Calculated properties

GGA-PBEsol gives FePtF6 [P-31c] an electronic density of states near the Fermi level (within about 0.4 eV) of 0.409 states/eV per atom, an electron spin polarization in an energy window around E$_F$ of -95.60 % and a largest on-site spin moment of 3.693 μB.

LDA gives MnNi$_3$Ga$_2$ [P-3m1] (ferromagnetic alignment) an electronic density of states near the Fermi level (within about 0.4 eV) of 0.625 states/eV per atom, an electron spin polarization in an energy window around E$_F$ of -24.33 % and a largest on-site spin moment of 3.014 μB.